{"formula": "amorphous InGaZnO4 of low density (4.75 g/cm³)", "case": "O atom (bonded to 3 In; 3.40 Å from the defect) at interstitial H (charge -1; as a hydroxyl; nearest metals In at 2.5 Å, Zn at 2.5 Å, In at 2.8 Å, Ga at 2.9 Å and In at 3.0 Å)", "xc": "HSE06 on r²SCAN geometries", "remark": "such values missed their lab check; a learned potential made the glass; metals trap two of the electrons, and in HSE06 such forms are almost never as stable as charge +1", "¹⁷O C_Q [MHz]": 5.80}
{"formula": "the reaction Rh(hfac)* + O* → Rh(CF3C(O)CC(CF3)O)* + OH* on Rh(111)", "case": "hfac: hexafluoroacetylacetonate", "xc": "harmonic transition-state theory on optB88-vdW//rev-vdW-DF2", "remark": "the same calculation in rev-vdW-DF2 missed its lab check on barriers", "log10 of the forward rate coefficient in s⁻¹ per surface site at 200 °C, for unit coverages of the reactants": -5.5, "log10 of the forward rate coefficient in s⁻¹ per surface site at 300 °C, for unit coverages of the reactants": -2.2, "log10 of the forward rate coefficient in s⁻¹ per surface site at 400 °C, for unit coverages of the reactants": 0.0, "base-10 logarithm of the per-site reverse rate constant in s⁻¹ at 300 °C and unit coverages": 0.2}
{"formula": "MoF_ads + H_ads -> Mo_ads + HF_ads on Mo5Si3(110) (Si-terminated)", "xc": "optB88-vdW//rev-vdW-DF2", "remark": "the same calculation in rev-vdW-DF2 missed its lab check; the saddle is only one stage's, and another may be higher; DFT didn't follow the whole path; the saddle is mainly another motion than the bond's breaking", "activation energy relative to the separately adsorbed reactants [eV]": 2.38}
{"formula": "otherwise clean Si(111)-2×2 with adatoms", "case": "reaction H* + H* → H2(g) (recombinative desorption) at an adatom and the nearest rest atom (Si-H and Si-H), 1.54 nm² cell", "xc": "rev-vdW-DF2//r²SCAN+rVV10", "remark": "not checked against measurements", "energy change of reaction, final state = separated products [eV]": 1.45, "reaction energy with products still adsorbed [eV]": 1.40, "E_des of the gaseous product [eV]": 0.05}
{"formula": "second intermediate in the aqueous cleavage of the Si-N bond of Si(NHSiH3)(OH)2-NHSiH3 (a cluster model of silicon nitride) by acid hydrolysis with H3O⁺", "case": "3 further explicit waters, etchant at 1 mol/L, associative path; at this point: adduct", "xc": "ωB97M-V/SMD//B3LYP-D4", "Si-N Wiberg bond order (bond to the leaving group)": 0.69, "q_IAO(central Si) [e]": 1.80, "q_IAO(leaving N) [e]": -1.15}
{"formula": "fivefold-coordinated site on GaF3(01-12)", "case": "reaction Ga(CH3)2* + F* → Ga vacancy + GaF(CH3)2(g) at a top Ga atom (originally bonded to 5 F), 2.01 nm² cell", "xc": "ωB97M-V//r²SCAN+rVV10", "remark": "not checked against measurements; a state may be metastable", "desorption energy (E_des) of the etch product [eV]": 2.65}
{"formula": "monoclinic (P21/c) ZrO2 with La on 6.25% and Y on 6.25% of cation sites and compensating vacancies on 3.12% of O sites", "case": "stress-free, one quasi-random Zr28La2Y2O62 cell", "xc": "r²SCAN+rVV10", "mass density ρ [g/cc]": 5.795, "effective polar phonon wavenumber [cm^-1]": 325}
{"formula": "gaseous MgEt2", "case": "name: diethylmagnesium", "xc": "binary-encounter-Bethe (BEB) theory on Hartree-Fock orbitals with an ωB97M-V threshold", "remark": "not checked against measurements", "total ionization cross section at an incident electron energy of 70 eV [Å²]": 15.0, "total ionization cross section at an incident electron energy of 100 eV [Å²]": 14.3, "total ionization cross section at an incident electron energy of 200 eV [Å²]": 10.9, "total ionization cross section at an incident electron energy of 500 eV [Å²]": 6.22, "total ionization cross section at an incident electron energy of 1000 eV [Å²]": 3.72}
{"formula": "(11-21) symmetric tilt boundary about the [1-100] axis in hexagonal close-packed Ti", "xc": "RPBE", "remark": "not checked against measurements; a lower structure may exist; may depend on the cell's size", "interfacial work of separation [J m-2]": 3.45}
{"formula": "amorphous In-Ga-O with In:Ga = 1:1", "case": "In atom (bonded to 5 O; 3.83 Å from the defect) at an O vacancy holding one H (charge +1; as H on metal; the missing O was bonded to 1 In and 2 Ga; nearest metals Ga at 1.7 Å, In at 2.2 Å, Ga at 2.8 Å, In at 3.4 Å and Ga at 3.6 Å)", "xc": "LAK on r²SCAN geometries", "remark": "such values missed their lab check, which had only other elements; a learned potential made the glass; includes a lasting rearrangement of the glass", "quadrupole coupling constant C_Q of ¹¹⁵In [MHz]": -298}
{"formula": "blue gold (AuIn2)", "case": "r2SCAN structure", "xc": "HSE06", "resistivity–mean free path product, constant-λ approximation [×10⁻¹⁶ Ω m²]": 11.0}
{"formula": "reaction SiCH3* → CH3* + Si* on Ru/Si-terminated CsCl-type RuSi(110)", "xc": "r²SCAN+rVV10//rev-vdW-DF2", "remark": "not checked against measurements", "reaction energy at infinite separation of the adsorbed species [eV]": 1.19}